Computed values

With r2SCAN meta-GGA, we obtain for W on the Ir site at the coincidence interface between IrAl(110) and O-terminated α-quartz SiO₂(0001) (1 solute per 1.27 nm², 10:6 surface unit cell match, twist angle 0°, SiO₂ strain 1.4% and -0.6%) (remark: not checked against measurements; an idealized interface, with no sites tried inside the SiO2; the partner has distorted; the host has moments that may be an artifact; the conductor would break within itself first; the fracture surfaces are metastable; the bare oxygen-rich face may have a lower form) an E_seg^FS, substitutional solute from bulk IrAl to the IrAl fracture surface (negative = bound) of -1.88 eV.